First-principles data

## Na(110) on Zr-ended CaZrO3(010) (orthorhombic perovskite structure)
r2SCAN+rVV10 results
remark: this method failed a lab check: a work of adhesion's change between two substrates
separation work: 0.77 J/m²
work of adhesion (limited to the metal's work of cohesion): 0.53 J/m²
Young contact angle θY: 0 °

## Pm-3m NiAl(110) on P-3m1 Ge2Sb2Te5(0001)
r2SCAN+rVV10 results
remark: this method failed a lab check: work of separation
ideal work of separation (W_sep): 0.71 J/m²